First-principles data

Calculations on Ca$_{2}$MgBiSb [Cmc2$_{1}$] with r²SCAN+rVV10 shifted to the HSE06 gap yield a refractive index at 589 nm for light polarized along a of 4.08, an index of refraction for b-polarized light (589 nm) of 4.27 and a refractive index n in the crystallographic c direction at λ = 589 nm of 3.94.